DFT results

PdNi₄(100) [I4/mmm], d_slab = 8.9 Å / PBEsol / work function: 4.70 eV
CoPdHf₃Si₄ [Cm] / PET-OMat-S (machine-learned potential) / formation energy: -0.73 eV/atom